Computed values

Ta2CrRu [P4/mmm]
functional: DFT (r2SCAN)
mean density of states in a window of roughly ±0.2 eV centred on EF: 0.315 states/eV per atom
Fermi velocity averaged over the Fermi surface: 3.981 10⁵ m/s

SrMgGa3 [I-4m2], with the lattice vectors of SrMgAl3
functional: hybrid DFT (HSE06)
remark: without LO-TO splitting
ω_max(Γ): 227 cm-1

Ca6AlPbO2 [Fm-3m]
functional: DFT (PBEsol)
mean density of states in a window of roughly ±0.4 eV centred on EF: 0.522 states/eV per atom
G_VRH: 33.61 GPa
Hill Young's modulus EH: 84.00 GPa
highest Γ-point phonon frequency of the simulation cell: 329.2 cm-1
energy of mixing ΔE_mix (reference states: Ca3AlO and Ca3PbO, both in space group Pm-3m): 11.23 meV atom⁻¹
Hill-averaged Poisson ratio: 0.250

Ti2ZrMoN4 [P-6m2]
functional: OFR2
average volume per atom: 10.4 A^3/atom